Simulation summary

At the HSE06+D3 level, fcc Ar (Fm-3m) (remark: doubtful: two programs disagree under rVV10) shows a volume per atom of 43.3 Å³/atom.